Computed values

Calculations on the reaction Mo((CH3)3CN)2(N(CH3)2)2* → Mo(CH3C(CH2)(CH3)N)((CH3)3CN)(N(CH3)2)2* + H* on Mo(321) precovered with 7.8 H per nm² (cell cross-section 1.67 nm^2) with harmonic transition-state theory on RPBE//rev-vdW-DF2 (remark: may be too fast, as any rise to the separated fragments isn't counted; the reactant is unbound in this method, so this means little) yield a log10 of the rate constant of the forward reaction in s⁻¹ at 200 °C of 7.0, a log10 of the rate constant of the forward reaction in s⁻¹ at 300 °C of 8.0 and a log10 of the rate constant of the forward reaction in s⁻¹ at 400 °C of 8.7.

Calculations on the reaction IrCp(CO)2* + O* → Ir(CO)2* + cyclo[CH(O)CHCHCHCH]* on Ir(100) with harmonic transition-state theory on optB88-vdW//rev-vdW-DF2 (remark: the same calculation in rev-vdW-DF2 missed its lab check on barriers; an adsorbate's ring lies on the surface, and has nearly left its metal; a much lower path may exist) yield a log10 of the site-normalized forward rate constant in s⁻¹ at unit coverages, 200 °C of -1.8, a log10 of the site-normalized forward rate constant in s⁻¹ at unit coverages, 300 °C of 0.9 and a log10 of the site-normalized forward rate constant in s⁻¹ at unit coverages, 400 °C of 2.9.

With harmonic transition-state theory on optB88-vdW//rev-vdW-DF2, we obtain for the reaction SiH2Cl2* → SiH2Cl* + Cl* on Ru/Si-terminated CsCl-type RuSi(110) precovered with 14.4 Si per nm² (0.97 nm² cell) (remark: the same calculation in rev-vdW-DF2 missed its lab check on clean surfaces' barriers) a log10 of the rate constant of the forward reaction in s⁻¹ at 200 °C of 1.6, a log10 of the rate constant of the forward reaction in s⁻¹ at 300 °C of 3.4, a log10 of the rate constant of the forward reaction in s⁻¹ at 400 °C of 4.7 and a log10 of the reaction probability per incident gas molecule at 300 °C of -8.5.

Calculations on the reaction HI* + O* → OH* + I* on Al/Cu-terminated θ-CuAl2(101) with harmonic transition-state theory on r²SCAN+rVV10//rev-vdW-DF2 (remark: the same calculation in rev-vdW-DF2 missed its lab check on barriers) yield a log10 of the site-normalized forward rate constant in s⁻¹ at unit coverages, 200 °C of 11.1, a log10 of the site-normalized forward rate constant in s⁻¹ at unit coverages, 300 °C of 11.2, a log10 of the site-normalized forward rate constant in s⁻¹ at unit coverages, 400 °C of 11.3 and a log10 of the backward rate constant in site⁻¹ s⁻¹ at 300 °C and unit coverages of 1.3.

Calculations on the reaction Rh(MeCp)(chd)* → Rh(cyclo[C(CH2)CHCHCHCH])(chd)* + H* on Rh(211) precovered with 7.9 O per nm² (1.78 nm² cell, chd: 1,3-cyclohexadiene) with harmonic transition-state theory on r²SCAN+rVV10//rev-vdW-DF2 (remark: the same calculation in rev-vdW-DF2 missed its lab check on clean surfaces' barriers; the layer rearranges into a higher form than its reference, and a lower one may exist; an adsorbate's ring lies on the surface, and has nearly left its metal; the slab's lower magnetic state isn't used; may be too fast, as any rise to the separated fragments isn't counted) yield a log10 of the rate constant of the forward reaction in s⁻¹ at 200 °C of 8.2, a log10 of the rate constant of the forward reaction in s⁻¹ at 300 °C of 9.0 and a log10 of the rate constant of the forward reaction in s⁻¹ at 400 °C of 9.6.

Calculations on SiHI2* → SiI2* + H* on Si-terminated HfSi(210) (b < c < a) with harmonic transition-state theory on rev-vdW-DF2 (remark: this method missed its lab check on barriers; an adsorbate has partly split) yield a log10 of the rate constant of the forward reaction in s⁻¹ at 200 °C of 8.9, a log10 of the rate constant of the forward reaction in s⁻¹ at 300 °C of 9.7 and a log10 of the rate constant of the forward reaction in s⁻¹ at 400 °C of 10.3.

Calculations on the reaction Al(N(CH3)2)(CH3)2* → Al(N(CH3)2)(CH3)* + CH3* on Al-terminated D023-ZrAl3(110) with harmonic transition-state theory on RPBE//rev-vdW-DF2 (remark: no saddle, as the path falls straight to the products) yield a log10 of the rate constant of the forward reaction in s⁻¹ at 200 °C of 13.0, a log10 of the rate constant of the forward reaction in s⁻¹ at 300 °C of 13.1, a log10 of the rate constant of the forward reaction in s⁻¹ at 400 °C of 13.1, a log10 of the backward rate constant in site⁻¹ s⁻¹ at 300 °C and unit coverages of 8.9 and a log10 of the reaction probability per incident gas molecule at 300 °C of -0.4.

Calculations on the reaction Ni(CH2CHCH2)(Cp)* → Ni(Cp)* + CH2CHCH2* on Ni-terminated δ-Ni2Si(100) (axes b < a < c) precovered with 1.9 CH2CHCH2 per nm² (1.05 nm² cell) with harmonic transition-state theory on RPBE//rev-vdW-DF2 (remark: the layer rearranges into a higher form than its reference, and a lower one may exist; an adsorbate's ring lies on the surface, and has nearly left its metal; no saddle was found on the path; may be too fast, as any rise to the separated fragments isn't counted; the reactant is unbound in this method, so this means little) yield a log10 of the rate constant of the forward reaction in s⁻¹ at 200 °C of 10.7, a log10 of the rate constant of the forward reaction in s⁻¹ at 300 °C of 11.4 and a log10 of the rate constant of the forward reaction in s⁻¹ at 400 °C of 11.9.

With harmonic transition-state theory on RPBE//rev-vdW-DF2, we obtain for SiH2I2(a) → SiHI2(a) + H(a) on Si-terminated NiSi2(111) predosed to a coverage of 15.6 Ni atoms/nm² (cell cross-section 1.15 nm^2) (remark: an adsorbed state may be short-lived; it may split as it lands) a log10 of the rate constant of the forward reaction in s⁻¹ at 200 °C of 12.4, a log10 of the rate constant of the forward reaction in s⁻¹ at 300 °C of 12.5 and a log10 of the rate constant of the forward reaction in s⁻¹ at 400 °C of 12.6.

Calculations on Al(C2H5)2Cl(a) → Al(C2H5)2(a) + Cl(a) on the Al-terminated (10-11) face of Ni2Al3 with harmonic transition-state theory on r²SCAN+rVV10//rev-vdW-DF2 (remark: the same calculation in rev-vdW-DF2 missed its lab check on barriers) yield a log10 of the rate constant of the forward reaction in s⁻¹ at 200 °C of 9.8, a log10 of the rate constant of the forward reaction in s⁻¹ at 300 °C of 10.2, a log10 of the rate constant of the forward reaction in s⁻¹ at 400 °C of 10.4, a log10 of the backward rate constant in site⁻¹ s⁻¹ at 300 °C and unit coverages of 7.8 and a log10 of the reaction probability per incident gas molecule at 300 °C of 0.0.

Calculations on the reaction CH3N(CH3)CHC(CH2)O* → CH3N(CH2)CHC(CH2)O* + H* on Ni/Si-terminated NiSi(010) (axes b < a < c) with harmonic transition-state theory on RPBE//rev-vdW-DF2 yield a log10 of the rate constant of the forward reaction in s⁻¹ at 200 °C of 2.6, a log10 of the rate constant of the forward reaction in s⁻¹ at 300 °C of 4.6, a log10 of the rate constant of the forward reaction in s⁻¹ at 400 °C of 6.0 and a log10 of the backward rate constant in site⁻¹ s⁻¹ at 300 °C and unit coverages of 0.3.

With harmonic transition-state theory on RPBE//rev-vdW-DF2, we obtain for the decomposition of surface-bound Ni(C2H4)Cl to surface-bound NiCl and C2H4 on aluminum-terminated NiAl(100) a log10 of the rate constant of the forward reaction in s⁻¹ at 200 °C of 7.3, a log10 of the rate constant of the forward reaction in s⁻¹ at 300 °C of 8.4, a log10 of the rate constant of the forward reaction in s⁻¹ at 400 °C of 9.1 and a log10 of the backward rate constant in site⁻¹ s⁻¹ at 300 °C and unit coverages of 4.8.

Calculations on TaCl5(a) → TaCl4(a) + Cl(a) on Si-terminated TaSi2(10-12) predosed to a coverage of 17.7 Ta atoms/nm² (cell cross-section 1.53 nm^2) with harmonic transition-state theory on rev-vdW-DF2 (remark: this method missed its lab check on clean surfaces' barriers; the surface itself rearranges; an adsorbed state may be short-lived; it may split as it lands; the layer has a lower arrangement that the search missed; may be too fast, as any rise to the separated fragments isn't counted) yield a log10 of the rate constant of the forward reaction in s⁻¹ at 200 °C of 9.9, a log10 of the rate constant of the forward reaction in s⁻¹ at 300 °C of 10.3 and a log10 of the rate constant of the forward reaction in s⁻¹ at 400 °C of 10.7.

Calculations on the reaction Co(iPr-amd)2* → Co(iPr-amd)* + iPr-amd* on Si-terminated CoSi2(111) precovered with 4.0 CH3 per nm² (1.49 nm² cell, iPr-amd: N,N'-diisopropylacetamidinate) with harmonic transition-state theory on r²SCAN+rVV10//rev-vdW-DF2 (remark: the same calculation in rev-vdW-DF2 missed its lab check on clean surfaces' barriers; the surface itself rearranges; the program warned about an electronic state; a lower path may have been missed; DFT didn't follow the whole path; may be too fast, as any rise to the separated fragments isn't counted; may be bound too weakly, as this method favours another spin) yield a log10 of the rate constant of the forward reaction in s⁻¹ at 200 °C of -3.9, a log10 of the rate constant of the forward reaction in s⁻¹ at 300 °C of -1.8, a log10 of the rate constant of the forward reaction in s⁻¹ at 400 °C of -0.3 and a log10(reaction probability per collision from the gas) at 300 °C, site blocking by the layer ignored of -13.4.

With harmonic transition-state theory on RPBE//rev-vdW-DF2, we obtain for CH3CH2OH* → CH3CH2O* + H* on Ru(0001) already carrying 5.9 × 10¹⁴ CH3/cm² (cell cross-section 1.02 nm^2) (remark: the reactant is unbound in this method, so this means little) a log10 of the rate constant of the forward reaction in s⁻¹ at 200 °C of 5.9, a log10 of the rate constant of the forward reaction in s⁻¹ at 300 °C of 7.1 and a log10 of the rate constant of the forward reaction in s⁻¹ at 400 °C of 7.9.

With harmonic transition-state theory on optB88-vdW//rev-vdW-DF2, we obtain for the reaction SiH4* → SiH3* + H* on Si-terminated IrSi(011) (axes b < a < c) precovered with 4.4 PF3 per nm² (cell cross-section 1.57 nm^2) (remark: the same calculation in rev-vdW-DF2 missed its lab check on clean surfaces' barriers; the saddle is mainly another motion than the bond's breaking) a log10 of the rate constant of the forward reaction in s⁻¹ at 200 °C of 9.2, a log10 of the rate constant of the forward reaction in s⁻¹ at 300 °C of 9.6, a log10 of the rate constant of the forward reaction in s⁻¹ at 400 °C of 9.8 and a log10(reaction probability per collision from the gas) at 300 °C, site blocking by the layer ignored of -1.8.